Q: What does DFT (r2SCAN) give for thallium iron cobalt oxide (Tl4Fe3CoO8) (P2)?
A: The max. atomic spin moment ms is 4.050 μ_B.

In the lab, unstrained In2Ge2O7 (C2/m) shows a band gap of 4.43 eV.
Q: What does HSE06@PBE give for thortveitite-type In2Ge2O7 (C2/m) (+2.4% biaxial strain in the (010) plane)?
A: The calculated smallest valence-to-conduction band gap at the same k-point is 3.281 eV.

Task: estimate the DFT-PBE result for intermetallic CrWCuGa (P4mm) (at 12 GPa).
Answer: calculated Eg 0.00 eV

Q: What does DFT-PBE give for hcp cadmium (P6_3/mmc)?
A: The min. optical phonon freq. at Γ (imag. as negative) is 26.48 1/cm.